Computed values

pristine Ru(0001), H2O adsorbed on a full inhibitor layer of N,N-dimethylaniline (bound by PhNMe2 → C8H10N* + ½ H2; 1.9 per nm²), cell footprint 1.57 nm², gas pressure set to 10 Pa
functional: transition-state theory on rev-vdW-DF2//r2SCAN+rVV10
remark: r2SCAN+rVV10 missed its lab check on layers' densities and losses
log10 of the equilibrium fractional coverage of the molecular (non-dissociated) precursor state at 250 °C, ignoring its reactions: -7.0